{"compound": "CaHgTi2O6", "space_group": "P42212", "method": "r2SCAN", "computed VBM–CBM gap [eV]": 2.3}